Calculations on the reactant complex of the gas-phase ligand exchange ScCp2Cl + Al(CH3)3 → Sc(CH3)Cp2 + Al(CH3)2Cl (singlet state) with ωB97X-D3(BJ) yield an Al-Cl bond distance (bond that forms during the reaction) of 3.66 angstrom and a Mayer bond order for the aluminum–chlorine bond established in the course of the reaction of 0.00.
With ωB97X-D3(BJ), we obtain for the TS of the ligand exchange WH(O)₂Cl(g) + AlH₃(g) → WH₂(O)₂(g) + AlH₂Cl(g) (step 2 of 2 on the singlet surface) an Al-Cl bond distance (bond that forms during the reaction) of 4.36 angstrom and a Mayer bond order for the aluminum–chlorine bond established in the course of the reaction of 0.00.
Calculations on the gas-phase WH$_{2}$(O)Cl$_{2}$ + AlH$_{3}$ ligand-exchange product complex before dissociation into WH$_{3}$(O)Cl and AlH$_{2}$Cl (singlet state) with ωB97X-V yield an Al-Cl bond distance (bond that forms during the reaction) of 2.28 angstrom and a Mayer bond order for the aluminum–chlorine bond established in the course of the reaction of 0.70.
With ωB97X-D3(BJ), we obtain for the TS of the protolysis AlCl₃(g) + CH₃C(O)OH(g) → Al(CH₃C(O)O)Cl₂(g) + HCl(g) (on the singlet potential energy surface) a length of the Al-Cl bond being cleaved of 2.48 angstrom, a breaking-bond Al-Cl MBO of 0.44, a length of the H-O bond being cleaved of 2.09 angstrom, a breaking-bond H-O MBO of 0.00, an Al···O separation in the nascent bond of 1.80 angstrom and a Mayer bond index for the forming Al-O bond of 1.11.
Calculations on the reactant complex of the gas-phase ligand exchange Ti(CH3)2CpCl + Al(CH3)3 → Ti(CH3)3Cp + Al(CH3)2Cl (singlet state) with ωB97X-D3(BJ) yield an Al-Cl bond distance (bond that forms during the reaction) of 2.53 angstrom and a Mayer bond order for the aluminum–chlorine bond established in the course of the reaction of 0.32.